First-principles data

- TiNiZnIn (F-43m), (110) surface, 4.4 Å film: DFT (r2SCAN) surface energy 1.22 J/m²
- Ga3Pt4Sr2Si (C222, No. 21), germanium atom occupying a gallium lattice site (GeGa) (4-fold site), 1 of 9 replaced: r2SCAN+SOC (remark: doubtful: it includes the strain energy of another functional's geometry) substitution energy 0.27 eV
- Sc2Y3 (R-3m, No. 166), neutral vacancy on the scandium sublattice (VSc), 35-site supercell, μ_Y at the Y-rich limit: DFT-PBEsol formation energy 1.84 eV
- Cr6W7 (R-3m, No. 166): DFT (LDA) (remark: doubtful: it includes the strain energy of another functional's geometry) formation energy 0.12 eV per atom
- Zr3O (P-31c, No. 163): WC (remark: doubtful: it includes the strain energy of another functional's geometry) formation energy -1.52 eV per atom
- CaMgCu (Pbcm), neutral Mg-on-Ca antisite, 24-atom cell, from the pure elements: hybrid DFT (HSE06) (remark: doubtful: it includes the strain energy of another functional's geometry) formation energy 0.34 eV
- Sc3YC2S2 (P3m1, No. 156), neutral native carbon interstitial (C_i), 32-atom cell, μ_i = μ_i(pure element): hybrid DFT (HSE06) (remark: doubtful: it includes the strain energy of another functional's geometry) formation energy 1.61 eV
- PdPt2Si4 (R-3m, No. 166): DFT-PBEsol (remark: without LO-TO splitting) highest zone-center phonon 357 cm⁻¹
- In4BiTe3 (I4/mmm), I substituting for Te (site 1 of 2), 1 in 12: MS-PBEl density of states within about 0.4 eV of the Fermi level 0.382 states/eV per atom
- Al3Co4Ti2 (P-3m1, No. 164), neutral antisite titanium on the cobalt sublattice (TiCo) (8-fold site), 36 atoms per supercell: vdW-DF-C09 density of states within about 0.4 eV of the Fermi level 0.888 states/eV per atom, spin polarisation near the Fermi level -1.91 %, net spin moment of the cell 2.959 μB, largest spin moment on one atom 0.569 μB
- Ta2PtSe6, tungsten atom occupying a tantalum lattice site (WTa) in a sheet, 1 of 6 replaced: r2SCAN-L substitution energy 1.77 eV
- C3Se2Cl4 (P21/m, No. 11), neutral antisite chlorine on the selenium sublattice (ClSe), 36-atom cell, μ_i = μ_i(pure element): r2SCAN-L (remark: doubtful: it includes the strain energy of another functional's geometry) formation energy 0.80 eV
- Cu3Pt4 (R3, No. 146), palladium atom occupying a platinum lattice site (PdPt) (site 1 of 2), 1 of 16 replaced: DFT-PBEsol substitution energy 0.04 eV
- Fe8S4TeSe3 (I4mm): r2SCAN+D3(BJ) density 5.607 g/cm³, mean distance to the nearest neighbour 2.181 Å, lattice constant a 7.241 Å, lattice constant c 10.62 Å, mean distance from Se to its 4 nearest neighbours 2.288 Å, mean distance from Te to its 4 nearest neighbours 2.453 Å
- ordered Sn0.5Ge0.5SSe (P21/m, No. 11), isolated sheet, 2 ML: r2SCAN+rVV10 (remark: doubtful) electron effective mass 0.32 electron masses
- SnGa2In9 (Pmmm, No. 47): DFT-PBEsol density of states within about 0.4 eV of the Fermi level 0.448 states/eV per atom
- GaRhLi2 (F-43m, No. 216): hybrid DFT (HSE06) density of states within about 0.4 eV of the Fermi level 0.254 states/eV per atom
- Al8IrTiHf (I4/mmm, No. 139): DFT (r2SCAN) density 5.837 g/cm³, mean distance to the nearest neighbour 2.674 Å, lattice constant a 5.818 Å, lattice constant c 21.32 Å, mean distance from Hf to its 12 nearest neighbours 2.873 Å, mean distance from Ti to its 12 nearest neighbours 2.867 Å
- full-Heusler GaMnCo2, hafnium atom occupying a manganese lattice site (HfMn), x_Hf = 12.5%: DFT (r2SCAN) density of states within about 0.4 eV of the Fermi level 0.739 states/eV per atom, spin polarisation near the Fermi level 10.16 %, net spin moment of the cell 31.7 μB, largest spin moment on one atom 3.096 μB
- MgCN2 (magnesium cyanamide) (Pnma, No. 62), (010) face, 4.9-Å-thick slab: hybrid DFT (HSE06) ionization energy 5.89 eV
- Y2SiSe (P4/mmm, No. 123), neutral boron interstitial (B_i), 32 atoms per supercell: hybrid DFT (HSE06) density of states within about 0.4 eV of the Fermi level 0.204 states/eV per atom
- CsTe (Pbam, No. 55), selenium atom occupying a tellurium lattice site (SeTe), 1 of 16 replaced: PET-OMat-S+D3(BJ) (machine-learned potential) substitution energy -0.13 eV
- Cs2LiBi (Cmcm), neutral Bi vacancy, 32-atom cell: PBE0-1/3 largest spin moment on one atom 0.015 μB
- CuAuSi (F-43m, No. 216), (110) face, 10.1-Å-thick slab: DFT (r2SCAN) mean distance to the nearest neighbour 2.432 Å, distance between the film's outermost nuclei 8.234 Å, shortest distance between two atoms 2.366 Å
- Pd5Cu4 (I4/mmm), (101) surface, 6.7 Å film: WC work function 4.88 eV
- Ca5Al4 (C2/m), neutral Ca vacancy (7-fold site), 36-atom cell: HISS density of states within about 0.4 eV of the Fermi level 0.540 states/eV per atom
- SrScAg2 (P4/mmm), Mg substituting for Ag, 1 in 16: r2SCAN+SOC density of states within about 0.4 eV of the Fermi level 0.777 states/eV per atom
- D022 Pd3Nb (I4/mmm, No. 139), cadmium atom occupying a niobium lattice site (CdNb), 1 of 9 replaced: r2SCAN-L density of states within about 0.4 eV of the Fermi level 0.522 states/eV per atom
- WTa5 (P4/mmm, No. 123), (110) face, 6.9-Å-thick slab: r2SCAN+SOC density of states within about 0.2 eV of the Fermi level 1.186 states/eV per atom
- Pt5AgSi (P4/mmm), Al substituting for Si, 1 in 4: optB88-vdW (remark: doubtful: it includes the strain energy of another functional's geometry) substitution energy -0.20 eV
- AlNi2Hf2As (I-42d, No. 122): PET-OMat-S (machine-learned potential) shear modulus (Hill average) 82.76 GPa, Young's modulus (Hill average) 207.4 GPa, elastic constant C11 257.7 GPa, elastic constant C12 82.72 GPa, elastic constant C13 81.55 GPa, elastic constant C33 252.4 GPa
- Fe2GeO5 (Cmcm, No. 63), (001) face, 14.2-Å-thick slab: DFT-PBEsol work function 5.88 eV